According to PBE, Au2Fe2Sm5Ho3 (F-43m) has a unit-cell parameter a of 13.36 Å. According to rev-vdW-DF2, C (R-3m) (-1% biaxial strain in the (0001) plane) has a strain energy of 7.299 meV/atom and an average in-plane stress (tensile positive) of -12.83 GPa. According to MACE-MPA-0 (machine-learned potential), Sn2Pb4Se3Te3 (Cm) has a Hill shear modulus of 16.27 GPa and a Young's modulus (Voigt–Reuss–Hill average) of 41.18 GPa. At the PBEsol level, SnHfGe2O8 (Cmm2) ((010) plane strained biaxially by +2.4%, remaining dimensions unchanged) shows a calculated Eg of 1.23 eV. Experimentally, unstrained NaOH (Cmcm) has a density of 2.03 g/cm³. At the PBE level, monoclinic caustic soda (P2_1/m) ([100] axis strained uniaxially by -2%) shows a unit-cell parameter a of 3.367 Å, a b of 3.437 Å, a c-axis length of 6.008 Å, a volumetric mass density of 1.989 g/cc, an avg. NN distance rNN of 1.428 Å and a minimum distance from Na to its nearest neighbors of 2.339 Å. According to PBEsol, TaBa2ScO6 (P4/mmm) has a volume of 13.9 Å³ per atom. According to MACE-MPA-0 (machine-learned potential), Ge3C (P3m1) has a Hill shear modulus of 36.22 GPa, a Young's modulus (Voigt–Reuss–Hill average) of 94.66 GPa, an elastic constant C11 of 114.7 GPa, an elastic constant C12 of 52.67 GPa, an elastic constant C13 of 58.34 GPa and an elastic constant C33 of 186.4 GPa. According to PBE+D3(BJ), PtTe (R-3m) ([1-100] axis strained uniaxially by +3%) has an electronic density of states near the Fermi level (within about 0.2 eV) of 0.483 states/eV per atom, a mean magnitude of the group velocity on the Fermi surface of 8.118 10⁵ m/s, a strain energy of 5.088 meV/atom and a uniaxial stress σ (positive in tension) of 2.475 GPa. According to PBE, AlGa3N3P (P3m1) ((0001) plane strained biaxially by +0.75%) has a volume of 13.8 Å³ per atom. According to PBE, Cu3AgPt2 (Pm) (lattice parameters set to Ni2AgCu3 values) has an electronic density of states near the Fermi level (within about 0.2 eV) of 0.321 states/eV per atom. According to PBEsol+D3(BJ), La4O3S3 (P2/m) has an electron effective mass m* of 0.74 m_e. According to PBEsol, Al2VTi (Pmmm) (lattice parameters set to TiVSi2 values) has an avg. NN distance rNN of 2.534 Å and a mean bond length between the Al site and its 12 nearest neighbours of 2.679 Å. At the PET-MAD-S 1.6 (machine-learned potential) level, Na2InClBr2 (P3m1) (remark: without LO-TO splitting) shows a highest Γ-point phonon frequency of 198 1/cm. According to PBE, Hf3ZrTiN5 (Imm2) (-1.5% biaxial strain in the (001) plane) has an electronic density of states near the Fermi level (within about 0.2 eV) of 0.330 states/eV per atom, a strain energy of 8.656 meV/atom and an average in-plane stress (tensile positive) of -8.272 GPa. According to r2SCAN, an isolated sheet of VAsCl (lattice parameters set to VAsBr values) has a net magnetic moment μ of 0.33 Bohr magnetons per atom. At the rSCAN level, PbMg2P2 (P-4m2) shows an electronic density of states near the Fermi level (within about 0.2 eV) of 0.339 states/eV per atom. According to PBEsol, SiAl2 (P6_222) has a formation energy of 0.11 eV/atom. At the GFN1-xTB (tight binding) level, Ga5BAs6 (Pmm2) shows a volume of 22.0 Å³ per atom. According to LDA, Bi7Pt4Sb (R3) (shear strain of +5.4% between the [1-100] and [11-20] directions) has an electronic density of states near the Fermi level (within about 0.4 eV) of 0.397 states/eV per atom. Measurements on unstrained TiO2 (anatase, I41/amd) find an electron mass of 1 m_e (single crystal). According to LAK, titanium(IV) oxide (Fd-3m) ((001) plane strained biaxially by -2.4%) has an electron effective mass m* of 1.04 m_e. According to PBE, Sc3NiB2C2 (C2/m) has a net magnetic moment μ of 0.00 Bohr magnetons per atom. According to PBEsol, ordered Ge0.5Si0.5O2 (F-43m) (lattice parameters set to ZrSiO4 values) has a birefringence Δn (ne − no) of 0.000. According to PBEsol, half-Heusler PtGdSb has a net magnetic moment μ of 2.33 Bohr magnetons per atom. According to PBEsol, InAlNSb (Pmm2) has a lowest ω_opt(Γ) (< 0 if imaginary) of 78.69 1/cm.